First-principles data

## amorphous TiSi2O6, reaction Ti-O + NH3 → Ti-NH2 + H-O of one molecule with one Ti-O bond, at one 1.79 Å bond picked as typical, with the attacked Ti bonded to 5 O, and the leaving O to 2 Ti at an angle of 120° to the bond, before the molecule comes
r²SCAN+rVV10 results
remark: a learned potential made the glass
attacked-Ti Bader charge: 2.28 e
Bader charge on the leaving O atom: -1.07 e